r²SCAN+rVV10 shifted to the HSE06 gap run on Na3ZnIn3Cl8 [R-3m] finished: direct absorption onset at α = 1 μm⁻¹ = 3.56 eV, calculated absorption onset relative to the band gap = 0.50 eV, direct absorption onset at α = 10 μm⁻¹ = 3.65 eV, coefficient of direct absorption for 589 nm light = 0.00 per μm, ideal solar conversion efficiency of a 0.5 micron thick PV cell without phonon-assisted absorption = 0.9 %
r²SCAN+rVV10 run on Tl2MnCr2Te6 [C2/m] finished: Tl 6s PDOS per atom integrated over occupied states = 1.8, thallium 6s band centre (filled states only, Fermi level at zero) = -5.36 eV, Tl 6p PDOS per atom integrated over occupied states = 1.2, Mn 3d PDOS per atom integrated over occupied states = 5.5, manganese 3d band centre (filled states only, Fermi level at zero) = -3.51 eV, Cr 3d PDOS per atom integrated over occupied states = 4.8
DFT (r2SCAN) run on InZnZr2 [P4/mmm, No. 123] finished: bare plasma frequency ωpl = 3.63 eV, root-mean-square Fermi velocity = 3.47 ×10⁵ m/s, figure of merit ρ0λ = 14.6 ×10⁻¹⁶ Ω m², ħω_p,min = 2.60 eV, maximum plasma frequency = 4.04 eV, resistivity–mean free path product along the best axis = 12.4 ×10⁻¹⁶ Ω m²
DFT (r2SCAN) run on Rh4Mg8Sr [I4/mmm, No. 139] finished: calculated band gap = 0.00 eV